We ran r2SCAN+rVV10 on a Mg adatom on Cu(111) and found that its shortest adatom–Cu bond length at the saddle point of the hop with the lowest activation energy is 2.48 Å, its vertical distance above the clean surface's outermost atom at the saddle of the minimum-barrier hop is 2.04 Å, its Bader charge at the saddle point for the most favorable hop is 1.09 e and its Hirshfeld spin moment (absolute value) of the diffusing adatom at the top of the lowest hopping barrier is 0.00 μB.